Task: estimate the PBE0-D3(BJ)/SMD//B3LYP-D4 with 12 explicit outer waters result for the dissociation of aqueous [TiF₃(OH)(H₂O)₂] into [TiF₃(OH)₂]⁻, H⁺ and H₂O (remark: the same calculation in ωB97M-V/SMD missed its lab check; the method's mean absolute error on like measurements is 2.2 log units).
Answer: acid ionization constant (pK_a) at 25 °C 2.7

Q: What does scalar-relativistic ωB97M-V give for a pair of neutral Sc and Os atoms in vacuum (lowest state found, head-on (180° c.m. scattering), c.m. energies) (remark: not checked against measurements; lacks spin-orbit coupling, which matters here)?
A: The minimum approach distance at an energy of 1 eV is 1.634 Å, the minimum approach distance at an energy of 3 eV is 1.564 Å, the minimum approach distance at an energy of 10 eV is 1.439 Å, the minimum approach distance at an energy of 30 eV is 1.274 Å and the minimum approach distance at an energy of 100 eV is 1.053 Å.

Task: estimate the ωB97M-V//ωB97X-D3(BJ) result for the gas-phase dissociative electron attachment e⁻ + AcOEt → CH3C(O)OCH2 + CH3⁻ (parent molecule: ethyl acetate) (remark: not checked against measurements; a structure keeps a stray imaginary mode).
Answer: thermodynamic energy threshold E_thr at 0 K 3.74 eV

Q: What does PBE0-D3(BJ)//ωB97X-D3(BJ) give for the electron-induced loss of a singly charged chlorine cation from gas-phase TiCl₂Br₂ leaving neutral TiClBr₂ and 2 free electrons (remark: not checked against measurements)?
A: The thermodynamic energy threshold E_thr at 0 K is 16.77 eV.

Task: estimate the HSE06 on r2SCAN geometries result for an O atom (bonded to 2 In and 1 Ga at 1.84 to 2.15 Å) (the higher in coupling of 2 such) in amorphous phase of In-Ga-Zn-O with 3:1:1 cation stoichiometry (defect-free quenched configuration #2) (remark: such values missed their lab check; a learned potential made the glass).
Answer: C_Q(¹⁷O) 4.40 MHz

Task: estimate the a mean-field microkinetic model on RPBE//rev-vdW-DF2 (worse than guessing on published processes) result for plasma-free ALD of Mo metal on Mo(111) by successive pulses of MoOCl₄, O₂ and H₂ (doses: 10 Pa for 2 s then 100 Pa for 10 s then 100 Pa for 10 s, with 5 s purges) (remark: this model missed its lab check; saturation is unsure, as dense layers rebuild the surface; no growth of Mo, with solid Mo4O11 favoured; that may be false, as this functional puts deposition too far uphill).
Answer: net Mo gain per ALD cycle at a substrate temperature of 100 °C 0.00 atoms/nm² and net Mo gain per ALD cycle at a substrate temperature of 200 °C 0.00 atoms/nm²

Task: estimate the r2SCAN on HSE06 geometries result for N on O's site in bixbyite In2O3 [Ia-3] (charge 0, spin 1/2, about C1 symmetry).
Answer: summed spin population Σρ(In) 0.00 electrons, summed spin population Σρ(N) 0.81 electrons and summed spin population Σρ(O) 0.20 electrons

Q: What does PBEsol on r2SCAN+rVV10 geometries give for SrHfO₃ perovskite (1 Ga replacing Hf, 1 H interstitial, 8-f.u. cell) (zero-stress geometry in P1, lowest-energy atomic arrangement found, axes chosen so that apc ≤ bpc ≤ cpc) (remark: this method missed its lab check)?
A: The clamped-ion permittivity ε∞,a is 4.40, the electronic dielectric constant ε∞ along b is 4.40 and the c-axis electronic dielectric constant is 4.35.

Task: estimate the r2SCAN+rVV10 result for an unsupported 6-cation-layer (001) slab cleaved from ferroelectric o-HfO₂ (Pca21) (bulk P ∥ c, 1×2 cell, 2 × [OH⁻(ads) on the +P face, H⁺(ads) on the −P face] + 1 Be_Hf + 1 V_O per 52 Å² cell, central layers doped) (remark: not checked against measurements; the doped film is only metastable).
Answer: solution energy (taking up wurtzite BeO and giving off monoclinic HfO2) 2.240 eV per Be

Task: estimate the a collision-limit estimate on ωB97M(2)//PBE0-D3(BJ) result for the gas-phase reaction SnCl3(SH) → SnCl3 + SH (remark: not checked against measurements).
Answer: upper limit of log10 k∞ (k∞ in s⁻¹) at 200 °C -14.3, upper limit of log10 k∞ (k∞ in s⁻¹) at 300 °C -8.7 and upper limit of log10 k∞ (k∞ in s⁻¹) at 400 °C -4.9

Q: What does CCSD(T)//PBE0-D3(BJ) give for the gas-phase reaction Ta((CH3)3CN)(N(CH3)2)3 → Ta(N(CH3)2)3 + (CH3)3CN (remark: not checked against measurements; a species has a lower, rearranged form)?
A: The ΔH_298K of reaction is 601.4 kJ/mol.

Q: What does rev-vdW-DF2 give for SiCl2SiCl3 adsorbed on Si-terminated ZrSi2(021) (axes c < a < b)?
A: The shortest Cl–Zr bond length between adsorbate and surface is 2.92 Å, the minimum Si-Si bond length between adsorbate and surface is 2.32 Å, the max. Cl-Si bond length (adsorbate) is 2.15 Å and the Si-Si bond length of the adsorbed species is 2.38 Å.

Task: estimate the r2SCAN-D4//ωB97X-D3(BJ) result for the F-loss channel forming GaF(NH₂)⁻ in DEA to gaseous GaF₂(NH₂) (remark: not checked against measurements).
Answer: thermodynamic energy threshold E_thr at 0 K 3.34 eV

Task: estimate the B3LYP-D4/C-PCM with no outer waters result for [MnF(OH)(H₂O)₄]+ in water (octahedral coordination, spin multiplicity 5).
Answer: largest harmonic vibrational wave number ν̃ 3819 cm-1

Task: estimate the PBE0-D3(BJ)//ωB97X-D3(BJ) result for the gas-phase dissociative electron attachment e⁻ + SbF → Sb + F⁻ (remark: not checked against measurements).
Answer: thermodynamic energy threshold E_thr at 0 K 0.85 eV

Q: What does transition-state theory on rev-vdW-DF2//r2SCAN+rVV10 give for bis(dimethylamino)dimethylsilane adsorbed on clean Cu(111) (surface cell area 0.88 nm²) (remark: this method missed its lab check on desorption)?
A: The log10[k_des,mol (s⁻¹)] at 150 °C is 11.5.

Q: What does transition-state theory on r2SCAN+rVV10 give for HfCl4 adsorbed on a full inhibitor layer of butanethiol (bound by BuSH + OH* → C4H9S* + H2O; 2.7 per nm²) on a-TiO₂ with a surface OH coverage of 4.1 per nm² (surface cell area 1.46 nm²) (remark: not checked against measurements; one patch of a glass that a learned potential made; with estimated vibrations)?
A: The Arrhenius activation energy of molecular desorption at 250 °C is 2.03 eV, the log10 of the frequency factor for molecular desorption in s⁻¹ at 250 °C is 17.8, the log10[k_des,mol (s⁻¹)] at 150 °C is -6.4, the log10[k_des,mol (s⁻¹)] at 250 °C is -1.7 and the log10[k_des,mol (s⁻¹)] at 350 °C is 1.4.

Q: What does rev-vdW-DF2 give for SiF₃I* on Si-terminated TaSi₂(10-12) (remark: this method missed its lab check on binding energies)?
A: The harmonic ΔG_ads at 200 °C, 10 Pa is 0.88 eV, the harmonic ΔG_ads at 300 °C, 10 Pa is 1.12 eV and the harmonic ΔG_ads at 400 °C, 10 Pa is 1.36 eV.

Task: estimate the r2SCAN+rVV10 on rescaled r2SCAN geometries result for the bound N–vacancy pair, with the vacancy on the Ni site, in nickel monosilicide [Pnma] (N neighboring 3 Si and 1 Ni, vacancy creation included, reference states: N₂(g) for added N, elemental nickel for removed Ni) (remark: not checked against measurements).
Answer: solution energy E_sol excluding zero-point energy 1.90 eV and zero-point-corrected dissolution energy (zero-point term from r²SCAN) 1.93 eV

Q: What does HSE06 + transition-state theory with r2SCAN prefactors give for oxygen vacancy in amorphous Ga–Zn–O (Ga:Zn = 2:1) (model 1 (168 atoms/cell)) (remark: a learned potential made the glass; not checked against measurements)?
A: The log₁₀(D / cm² s⁻¹) in charge state +2 at 100 °C is -28.5, the log₁₀(D / cm² s⁻¹) in charge state +2 at 200 °C is -22.7, the log₁₀(D / cm² s⁻¹) in charge state +2 at 300 °C is -19.0 and the log₁₀(D / cm² s⁻¹) in charge state +2 at 400 °C is -16.4.

Q: What does rev-vdW-DF2 give for the reaction Mo(N(CH3)2)2* → Mo(N(CH3)2)* + N(CH3)2* on Mo/N-terminated β-Mo2N(001) (remark: this method puts whole depositions too far uphill)?
A: The energy change of the surface reaction, each species adsorbed on its own is 0.93 eV.

Task: estimate the HSE06 on r2SCAN geometries result for an In atom (neighbours O at 2.10, 2.18, 2.26 and 2.28 Å; H at 1.73 Å; nearest metal Zn at 3.05 Å; 1.73 Å from the defect) at an O vacancy holding two H (charge 0; as two H on metals; the missing O was bonded to 1 In, 1 Ga and 2 Zn; nearest metals Zn at 2.0 Å, Zn at 2.0 Å, Ga at 2.5 Å, In at 2.8 Å and Zn at 3.1 Å) in amorphous In-Ga-Zn oxide (In:Ga:Zn = 2:1:2) (remark: such values missed their lab check, which had only other elements; a learned potential made the glass; includes a lasting rearrangement of the glass).
Answer: ¹¹⁵In quadrupolar coupling constant C_Q -493 MHz and asymmetry parameter η of the electric field gradient tensor 0.50

As measured, PtPb (P63/mmc) has a = 4.26, c = 5.47 Å (B8_1).
Q: What does r2SCAN give for PtPb [P63/mmc]?
A: The cell parameter a is 4.3225 Å and the c-axis lattice parameter is 5.5206 Å.

Q: What does HSE06 on r2SCAN geometries give for an O vacancy (charge +1; the missing O was bonded to 2 Ga; nearest metals Ga at 1.8 Å, Ga at 1.9 Å, Ga at 2.6 Å, Ga at 3.6 Å and Ga at 3.6 Å) in amorphous Ga2O3 (remark: not checked against measurements; a learned potential made the glass; the structure isn't a minimum in HSE06; this form is never the stable one in HSE06)?
A: The overall ESR hyperfine broadening from In, Ga and H nuclei (standard deviation σ) is 83.5 mT, the standard deviation of the complete electron paramagnetic resonance line shape from hyperfine coupling to all indium, gallium and hydrogen nuclei but the single largest contributor is 9.9 mT and the spin participation ratio (as a fraction of a cell of about 180 atoms) is 0.026.

Q: What does ωB97M-V//ωB97X-D3(BJ) give for gaseous PMe2(NHtBu) (name: (tert-butylamino)dimethylphosphine)?
A: The E(cation, optimized) − E(cation, neutral geometry) is -1.22 eV.

Q: What does PBEsol (partly with r2SCAN force constants) + T-matrix and Boltzmann transport give for Ba on Mg's site in MgO [Fm-3m] (neutral, 1e20 defects/cm³) (remark: the same calculation in r2SCAN missed its lab check)?
A: The mean phonon relaxation rate due to defect scattering at 2 THz is 5.2 ns⁻¹, the mean phonon relaxation rate due to defect scattering at 3 THz is 340 ns⁻¹, the mean phonon relaxation rate due to defect scattering at 4 THz is 120 ns⁻¹, the mean phonon relaxation rate due to defect scattering at 6 THz is 78 ns⁻¹, the mean phonon relaxation rate due to defect scattering at 8 THz is 170 ns⁻¹ and the mean phonon relaxation rate due to defect scattering at 12 THz is 260 ns⁻¹.

Q: What does transition-state theory on PBE0-D3(BJ) give for the gas-phase reaction GeH3Cl → GeH2 + HCl (remark: not checked against measurements; the saddle lies below the separated products)?
A: The log10 of the high-pressure-limit rate constant in s⁻¹ at 200 °C is -9.8, the log10 of the high-pressure-limit rate constant in s⁻¹ at 300 °C is -5.6 and the log10 of the high-pressure-limit rate constant in s⁻¹ at 400 °C is -2.6.

Task: estimate the r2SCAN+rVV10//rev-vdW-DF2 result for the reaction CH2CH* → CH2* + CH* on Si/Ti-terminated C54-TiSi2(131) (axes a < b < c) (remark: not checked against measurements).
Answer: energy change of the surface reaction, each species adsorbed on its own -0.23 eV

Task: estimate the RPBE//r2SCAN+rVV10 result for the reaction Hf* + 4 F* + 2 SiBr4(g) → Hf vacancy + HfF2Br2(g) + 2 SiFBr3(g) at a top Hf atom (originally bonded to 6 F) on HfF₄ (amorphous) (1.39 nm² supercell) (remark: r2SCAN+rVV10 missed its lab check on which materials etch; one site of one small amorphous model).
Answer: net reaction energy per atom removed 0.24 eV

Q: What does harmonic transition-state theory on rev-vdW-DF2 give for the reaction Al(CH3)3Br* + TiBr3* → Al(CH3)2Br* + Ti(CH3)Br3* on Al-terminated Al3Ti(110) (remark: this method missed its lab check on barriers; the program warned about an electronic state; close to its periodic image, so may depend on the cell's size; the saddle is only one stage's, and another may be higher; DFT didn't follow the whole path)?
A: The lg(kf/s⁻¹) at 200 °C, site-normalised, unit coverages is 9.6, the lg(kf/s⁻¹) at 300 °C, site-normalised, unit coverages is 10.0 and the lg(kf/s⁻¹) at 400 °C, site-normalised, unit coverages is 10.2.

Q: What does r2SCAN+rVV10 give for zb-AlN:Mg,Ti with Mg on 25% and Ti on 25% of cation sites (σ = 0, single SQS configuration, Al₂₄Mg₁₂Ti₁₂N₄₈)?
A: The crystal volume per cation-sublattice site is 22.79 Å3.

Q: What does r2SCAN+rVV10 give for Mo(C₆H₆)₂ on the Si(100)-(2×1):H surface, one H on every dimer atom (0.85 intact molecules per nm²) (remark: the gap nearly closes, so it's sensitive to the cell and method)?
A: The Bader charge on the adsorbate (net, positive for electron loss) is 0.08 e and the adsorption-induced change in vacuum level, ΔE_vac is -0.52 eV.